Ta3Mo in Pmma, (100) surface, 11.5 Å film / WC / vacuum work function: 4.79 eV
FeScZr2, thin film exposing the (001) face, around 8 Å in thickness, indices relative to the ordered structure's axes / SOGGA / vacuum work function: 3.71 eV
Y3Sn7 in Cmmm, (100) surface, 8.7 Å film / DFT (PBEsol) / vacuum work function: 3.88 eV
orthorhombic BPt2Rh(100) in Pmmn, #59, 4.2-Å-thick slab / r2SCAN+SOC / vacuum work function: 5.11 eV
TaNb2Ge2 in P4/mbm, (100) surface, 3.4 Å film / DFT (PBEsol) / vacuum work function: 4.42 eV
Ba2Sc2Sb2P in I4/mmm, (100) surface, 9.8 Å film / r2SCAN+SOC / vacuum work function: 2.45 eV
tetragonal CaCd2Cu9(100) in P4/mbm, #127, 4.1-Å-thick slab / HISS / vacuum work function: 4.27 eV
tetragonal La3MgY2(110) in P4/mmm, #123, 10.3-Å-thick slab / DFT (r2SCAN) / vacuum work function: 2.91 eV
Ba2S3Y, thin film exposing the (10-10) face, slab thickness of about 14 Å, indexed in the ordered cell, Ba atoms nearest the surface replaced with Sr / hybrid DFT (HSE06) / vacuum work function: 3.11 eV
rhombohedral AlCu2PtSc4(11-20) in R-3m, #166, 4.6-Å-thick slab / DFT (r2SCAN) / vacuum work function: 3.41 eV
cubic Te(111) in Pm-3m, #221, 9.1-Å-thick slab / WC / vacuum work function: 4.56 eV [experiment: Te (phase not stated): work function 4.95 eV (listed as electronic, not thermal, work function)]
rhombohedral Al7Ta6(10-11) in R-3m, #166, 8.7-Å-thick slab / DFT (PBEsol) / vacuum work function: 4.05 eV
orthorhombic NiPTa(010) in Pnma, #62, 7.1-Å-thick slab / r2SCAN+rVV10 / vacuum work function: 4.60 eV
cubic FeIrTi2(110) in Fm-3m, #225, 6.4-Å-thick slab / DFT (LDA) / vacuum work function: 4.29 eV
monoclinic Se3Ta2(110) in P2_1/m, #11, 11.9-Å-thick slab / DFT (LDA) / vacuum work function: 3.74 eV
tetragonal Ge2HfSc2(100) in P4/mbm, #127, 10.7-Å-thick slab / hybrid DFT (HSE06) / vacuum work function: 3.60 eV